Within PET-MAD-S 1.6 (machine-learned potential), the (110) face of Hf2TaRu in No. 123 (6.8 Å thick film) is found to have a specific surface energy of 2.35 J/m2.
The (010) face of TiNbMoCo in No. 44 (6.4 Å thick film) was studied in PET-OMat-S (machine-learned potential), where its specific surface energy equals 2.11 J/m2.
The (11-20) face of Au2SnSb in No. 160 (10.3 Å thick film) was studied in MS-B86bl (remark: doubtful: it includes the strain energy of another functional's geometry), where its specific surface energy equals 0.38 J/m2.
The (110) surface of TiRuIrAl in F-43m (12.8 Å film) was studied in DFT-LDA (remark: doubtful: it includes the strain energy of another functional's geometry), where its specific surface energy equals 2.94 J/m2.
The (110) face of Mg2Zn3Al2 in No. 12 (11.1 Å thick film) was studied in SevenNet-l3i5 (machine-learned potential), where its specific surface energy equals 0.67 J/m2.
Within GGA-PBEsol, the (100) face of MgZn2Te3 in No. 119 (4.4 Å thick film) is found to have a specific surface energy of 0.29 J/m2.
Within r²SCAN, the (11-20) face of MgB in No. 166 (9.4 Å thick film) is found to have a specific surface energy of 1.68 J/m2.
Within HSE, the (010) face of In3Ga2P3Sb2 in No. 8 (6.3 Å thick film) is found to have a specific surface energy of 0.57 J/m2.